Computed values

LDA gives AlBN₂ (Pmc2₁, #26) (under uniaxial strain of +1% in the [100] direction) a conduction-band effective mass of 0.67 m0.